DFT results

1. tetragonal barium magnesium oxide (Ba₃MgO₄) (space group P4/nmm): r2SCAN meta-GGA volume 18.6 Å³ per atom
2. cubic scandium nickel phosphide (Sc₃Ni₂₀P₆) (space group Fm3̄m): r2SCAN meta-GGA volume 11.6 Å³ per atom
3. monoclinic yttrium ruthenium oxide (Y₂RuO₆) (space group P2/c): r2SCAN meta-GGA volume 12.3 Å³ per atom
4. orthorhombic cobalt iridium sulfide (CoIr₂S₅) (space group Pmn2₁): r2SCAN+rVV10 volume 16.4 Å³ per atom
5. CuAl3O6 (space group P-1): r2SCAN meta-GGA volume 8.9 Å³ per atom
6. α-LiMgP: r2SCAN meta-GGA volume 17.9 Å³ per atom
7. Ag4RuO5 (space group P-1): r2SCAN meta-GGA volume 13.4 Å³ per atom
8. monoclinic copper gold selenide (CuAu₅Se₃) (space group P2₁/m): r2SCAN+rVV10 volume 20.6 Å³ per atom
9. Al2HfS5 (space group R3m): r2SCAN+rVV10 volume 20.8 Å³ per atom
10. RbRaAs (space group Pnma): r2SCAN meta-GGA volume 41.7 Å³ per atom
11. BaAg2MnO6 (space group P1): r2SCAN meta-GGA volume 14.8 Å³ per atom
12. TiGeRuO6 (space group C2221): r2SCAN meta-GGA volume 10.9 Å³ per atom
13. monoclinic SrScSiBO₆ (space group P2₁/c): r2SCAN meta-GGA volume 11.0 Å³ per atom
14. triclinic zirconium molybdenum oxide (Zr₂MoO₆) (space group P1̄): r2SCAN+U volume 11.4 Å³ per atom
15. In6B (space group P-1): r2SCAN meta-GGA volume 24.0 Å³ per atom
16. monoclinic sodium tin osmium oxide (Na₂SnOsO₆) (space group C2/m): r2SCAN meta-GGA volume 11.9 Å³ per atom
17. triclinic ZnNiSb₂O₅ (space group P1): r2SCAN+U+rVV10 volume 15.4 Å³ per atom
18. triclinic AgCuSF₆ (space group P1): r2SCAN+rVV10 volume 13.2 Å³ per atom
19. trigonal bismuth scandium oxide (BiScO₂) (space group P3̄): r2SCAN+rVV10 volume 16.9 Å³ per atom
20. orthorhombic calcium bismuth iron oxide (CaBiFeO₄) (space group Pmc2₁): r2SCAN+U volume 13.5 Å³ per atom
21. tetragonal Co₃Cu₅Be₂ intermetallic (space group P4/mmm): r2SCAN meta-GGA volume 10.4 Å³ per atom
22. triclinic cobalt zinc antimonide (Co₂Zn₃Sb₄) (space group P1̄): r2SCAN+rVV10 volume 18.1 Å³ per atom
23. triclinic tin sulfide (SnS₆) (space group P1̄): r2SCAN+rVV10 volume 25.7 Å³ per atom
24. monoclinic titanium silicide (TiSi₃) (space group P2₁/m): r2SCAN meta-GGA volume 15.4 Å³ per atom